DFT results

molybdenum interstitial in amorphous Ge<sub>2</sub>As<sub>3</sub>Se<sub>5</sub>, q = +2, midgap Fermi level, mean over the most stable site in each supercell by PBEsol on r²SCAN geometries (remark: not checked against measurements; a learned potential made the glass; the guest binds to a flaw of the glass in some cells) -> incorporation energy with respect to bulk Mo 1.43 eV, E<sub>sol</sub> (ref. free Mo atom) -5.69 eV
Ti<sub>2</sub>AlC in #194, interstitial P (P<sub>i</sub>), lowest-energy site, P coordinated by 3 Al and 6 Ti, relative to gas-phase P2 by PBEsol on rescaled r²SCAN geometries (remark: not checked against measurements) -> E<sub>sol</sub> (no ZPE) -1.66 eV, energy of solution corrected for zero-point vibrations using r2SCAN frequencies -1.63 eV
VN in #187, vanadium-site Ga (Ga<sub>V</sub>), chemical-potential range limited by precipitation of the pure elements or by vacancies forming spontaneously, without other compounds as competing phases by r2SCAN (remark: not checked against measurements) -> Ga impurity formation energy in the V-rich limit, referenced to bulk Ga 4.87 eV, Ga impurity formation energy in the N-rich limit, referenced to bulk Ga 2.16 eV
amorphous Ta3N5, one Ar atom, at one cell's lowest site, centred 2.61 Å from the nearest atom of the undisturbed glass, closest contact Ar to N 2.70 Å by PBE0-D3(BJ) on r²SCAN+rVV10 geometries (remark: not checked against measurements; a learned potential made the glass; bonds of the glass change) -> binding energy of the dissolved species in the host (free gas as zero, negative if bound) 1.14 eV
Ti<sub>2</sub>AlN in #194, interstitial B (B<sub>i</sub>), energetically preferred site, surrounded by 3 Al and 6 Ti, B chemical potential from rhombohedral α-B by PBEsol on rescaled r²SCAN geometries (remark: not checked against measurements) -> E<sub>sol</sub> (no ZPE) 1.01 eV
an extra La atom in amorphous Ru46W28N26, relaxed from the largest voids, mean over sites by PBEsol on r²SCAN geometries (remark: not checked against measurements; a learned potential made the glass; an estimate, as the glass settled further at some sites) -> incorporation energy with respect to bulk La -2.02 eV
NbN in #187, interstitial Ge (Ge<sub>i</sub>) by PBEsol on r²SCAN geometries (remark: not checked against measurements; it pushes an atom of N off its site) -> heat of solution of Ge from bulk germanium 9.45 eV
Mo<sub>3</sub>Si in #223, Mo-site Zr (ZrMo) by RPBE on r²SCAN geometries (remark: not checked against measurements) -> dissolution energy of Zr with elemental bulk Zr and Mo as reference states -0.04 eV